{"compound": "trigonal YInI", "space_group": "P-3m1, trigonal", "method": "rev-vdW-DF2", "density of states within about 0.2 eV of the Fermi level [states/eV per atom]": 0.144}
{"compound": "rhombohedral SnSe2 (stannic selenide)", "space_group": "R-3m, rhombohedral", "system": "+2% uniaxial strain along [11-20]", "method": "rev-vdW-DF2", "density of states within about 0.2 eV of the Fermi level [states/eV per atom]": 0.210, "mean Fermi velocity [10⁵ m/s]": 2.497, "energy relative to the unstrained cell [meV/atom]": 2.596, "uniaxial stress, positive in tension [GPa]": 1.498}
{"compound": "La3RuGa2Zn3", "space_group": "P-62m", "method": "r2SCAN+SOC", "density of states within about 0.2 eV of the Fermi level [states/eV per atom]": 0.824}
{"compound": "VRe", "space_group": "P21/m", "system": "+4.5% shear strain between [010] and [100]", "method": "WC", "density of states within about 0.2 eV of the Fermi level [states/eV per atom]": 0.614, "mean Fermi velocity [10⁵ m/s]": 5.146}
{"compound": "L12 TaCo3", "system": "+1.5% shear strain between [001] and [110]", "method": "r2SCAN", "density of states within about 0.2 eV of the Fermi level [states/eV per atom]": 0.718, "mean Fermi velocity [10⁵ m/s]": 2.931, "energy relative to the unstrained cell [meV/atom]": 1.566, "shear stress [GPa]": 2.846}
{"compound": "hexagonal NbS (niobium(II) sulfide)", "space_group": "P-6m2, hexagonal", "system": "+1% biaxial strain in the (10-10) plane", "method": "PBEsol", "density of states within about 0.2 eV of the Fermi level [states/eV per atom]": 0.607, "mean Fermi velocity [10⁵ m/s]": 5.821, "energy relative to the unstrained cell [meV/atom]": 3.560, "mean in-plane stress, positive in tension [GPa]": 3.742}
{"compound": "cubic perovskite BaNbO3", "space_group": "Pm-3m", "system": "+2% biaxial strain in the (110) plane, other dimensions held", "method": "LDA", "density of states within about 0.2 eV of the Fermi level [states/eV per atom]": 0.262}
{"compound": "CaCuBi", "space_group": "P4/nmm", "method": "OFR2", "density of states within about 0.2 eV of the Fermi level [states/eV per atom]": 0.122}
{"compound": "Mo3W5", "space_group": "Im-3m", "method": "r2SCAN", "density of states within about 0.2 eV of the Fermi level [states/eV per atom]": 0.476}
{"compound": "tetragonal YAu2Sn2", "space_group": "P4/nmm, tetragonal", "system": "on the lattice of YCu2Sn2", "method": "PBEsol", "density of states within about 0.2 eV of the Fermi level [states/eV per atom]": 0.341}
{"compound": "monoclinic Sb2Ga2Se3Te3", "space_group": "P2/m, monoclinic", "system": "+3.6% shear strain between [010] and [100]", "method": "LDA", "density of states within about 0.2 eV of the Fermi level [states/eV per atom]": 0.349}
{"compound": "Y2As", "space_group": "P4/nmm", "method": "SCAN", "density of states within about 0.2 eV of the Fermi level [states/eV per atom]": 0.666}
{"compound": "monoclinic PdAuAg2Sn6", "space_group": "P2, monoclinic", "method": "SCAN", "density of states within about 0.2 eV of the Fermi level [states/eV per atom]": 0.373}
{"compound": "tetragonal BaCe4Y4", "space_group": "I4/mmm, tetragonal", "method": "MS1", "density of states within about 0.2 eV of the Fermi level [states/eV per atom]": 1.861}
{"compound": "Mn3FeCo4", "space_group": "P4/mmm", "method": "PBEsol+SOC", "density of states within about 0.2 eV of the Fermi level [states/eV per atom]": 0.770, "largest spin moment on one atom [μB]": 2.824, "largest orbital moment on one atom, in size [μB]": 0.059}
{"compound": "IrAg", "space_group": "Pm-3m", "method": "r2SCAN+SOC", "density of states within about 0.2 eV of the Fermi level [states/eV per atom]": 1.624}
{"compound": "Rb2TlScCl6", "space_group": "P4/mmm", "method": "r2SCAN", "density of states within about 0.2 eV of the Fermi level [states/eV per atom]": 0.162}
{"compound": "cubic RhNi7", "space_group": "Fm-3m, cubic", "system": "-2.4% biaxial strain in the (001) plane, other dimensions held", "method": "r2SCAN", "density of states within about 0.2 eV of the Fermi level [states/eV per atom]": 1.169, "spin polarisation near the Fermi level [%]": -73.67, "largest spin moment on one atom [μB]": 0.868, "orbital moment of the most magnetic element [μB]": 0.050, "energy relative to the unstrained cell [meV/atom]": 20.77, "mean in-plane stress, positive in tension [GPa]": -13.56}
{"compound": "YAl", "space_group": "Cmcm", "method": "WC", "density of states within about 0.2 eV of the Fermi level [states/eV per atom]": 1.177, "mean Fermi velocity [10⁵ m/s]": 2.704}
{"compound": "orthorhombic Hf2Co2SiGe3", "space_group": "Amm2, orthorhombic", "method": "mBEEF", "density of states within about 0.2 eV of the Fermi level [states/eV per atom]": 0.418}
{"compound": "tetragonal EuZnSbF", "space_group": "P4/nmm, tetragonal", "system": "+1.5% shear strain between [001] and [100]", "method": "r2SCAN", "density of states within about 0.2 eV of the Fermi level [states/eV per atom]": 2.029, "spin polarisation near the Fermi level [%]": 98.98, "largest spin moment on one atom [μB]": 6.550}
{"compound": "monoclinic PdAgBr6", "space_group": "C2/m, monoclinic", "system": "+1.5% biaxial strain in the (001) plane, other dimensions held", "method": "r2SCAN+D3(BJ)", "density of states within about 0.2 eV of the Fermi level [states/eV per atom]": 0.361, "energy relative to the unstrained cell [meV/atom]": 1.090, "mean in-plane stress, positive in tension [GPa]": 0.435}
{"compound": "tetragonal LaPdAuSn2", "space_group": "P4/nmm, tetragonal", "system": "+1.5% uniaxial strain along [110]", "method": "vdW-DF-C09", "density of states within about 0.2 eV of the Fermi level [states/eV per atom]": 0.410, "energy relative to the unstrained cell [meV/atom]": 1.140, "uniaxial stress, positive in tension [GPa]": 1.006}
{"compound": "La2MnPd3P4", "space_group": "P-4m2", "method": "PBEsol", "remark": "not the ground state", "density of states within about 0.2 eV of the Fermi level [states/eV per atom]": 0.486, "spin polarisation near the Fermi level [%]": -33.92, "shear modulus (Hill average) [GPa]": 53.51, "Young's modulus (Hill average) [GPa]": 140.3, "elastic constant C11 [GPa]": 188.0, "elastic constant C12 [GPa]": 87.84}
{"compound": "monoclinic Sr2TiIrO6", "space_group": "C2/m, monoclinic", "method": "BEEF-vdW", "density of states within about 0.2 eV of the Fermi level [states/eV per atom]": 0.458}
{"compound": "tetragonal Yb2PdPtSb2", "space_group": "P-4m2, tetragonal", "method": "HSEsol", "density of states within about 0.2 eV of the Fermi level [states/eV per atom]": 0.576}
{"compound": "trigonal SrMgHg2In2", "space_group": "P-3m1, trigonal", "system": "on the lattice of SrMgAg2In2", "method": "r2SCAN+SOC", "density of states within about 0.2 eV of the Fermi level [states/eV per atom]": 0.309}
{"compound": "tetragonal Ba2SbVN4", "space_group": "P4mm, tetragonal", "method": "PBEsol", "density of states within about 0.2 eV of the Fermi level [states/eV per atom]": 0.261}
{"compound": "hexagonal Pd2Si (dipalladium silicide)", "space_group": "P-62m, hexagonal", "system": "-0.75% uniaxial strain along [11-20]", "method": "LAK", "density of states within about 0.2 eV of the Fermi level [states/eV per atom]": 0.204}
{"compound": "hexagonal MoPt5", "space_group": "P-62m, hexagonal", "method": "r2SCAN", "density of states within about 0.2 eV of the Fermi level [states/eV per atom]": 1.143}
{"compound": "ZrS", "space_group": "P4/nmm", "system": "+1% uniaxial strain along [100]", "method": "LAK", "density of states within about 0.2 eV of the Fermi level [states/eV per atom]": 0.634, "mean Fermi velocity [10⁵ m/s]": 4.719}
{"compound": "TiMo2TaSi4", "space_group": "Pmm2", "system": "-1.2% biaxial strain in the (100) plane", "method": "vdW-DF3-opt1", "remark": "doubtful", "density of states within about 0.2 eV of the Fermi level [states/eV per atom]": 0.444}